Formula  Space group  Case  Method  Result
ordered Ba0.5Ca0.5AuAs  P-3m1, #164  (11-20) surface, thickness t = 4.5 Å  MACE-MPA-0 (machine-learned potential)  surface energy per unit area 0.67 J/m²
SiWO5  C2/c  -  hybrid DFT (HSE06)  calculated largest eigenvalue gap in the neighborhood of the Fermi level 3.909 eV; calculated HOMO-LUMO energy gap ΔEHL 3.909 eV
ThFe2Ge2  I4/mmm  (101) surface, 7.5 Å film  DFT-PBEsol  E_vac − EF 4.48 eV
platinum aluminum silicide PtAl4Si  R-3m, #166  -  DFT-PBEsol  frequency of the lowest Γ-point optical mode (negative values denote imaginary frequencies) 96.99 cm^-1